Formula & Symmetry & Method & Remark & ΔE_f [eV atom⁻¹] \\
\hline
HfGeSi2O8 & I-4m2 & SevenNet-l3i5+D3(BJ) (machine-learned potential) & - & -2.56 \\
La3Cu4Sn4 & I-43m & PBEsol & - & -0.42 \\
Nb5Mn & P4/mmm & HSE06 & doubtful: it includes the strain energy of another functional's geometry & 0.24 \\
carbon diselenide & #205 & r2SCAN+rVV10 & - & 1.59 \\
LiGe₂P₃ & #9 & PBEsol & doubtful: it relaxed to a cell whose proportions differ from the given one's by over 8% & -0.16 \\
In₈Cu₂AuPd & #139 & PET-OMat-S (machine-learned potential) & - & -0.18 \\
IrTiGe & #187 & LDA & - & -0.77 \\
TeSeO₄ & #2 & r2SCAN+D3(BJ) & doubtful: it includes the strain energy of another functional's geometry & -0.91 \\